Task: estimate the DFT (r2SCAN) result for orthorhombic Zn5Ga3 (Cmmm).
Answer: hyperbolic window width 0.00 eV and average interband ε₂ between 800 and 2500 nm 33

Task: estimate the DFT (r2SCAN) result for tetragonal LaPd4Pt2 (I4/mmm).
Answer: average volume of lanthanum atoms by Bader partitioning 19.1 Å³, average volume of palladium atoms by Bader partitioning 16.8 Å³ and average volume of platinum atoms by Bader partitioning 18.2 Å³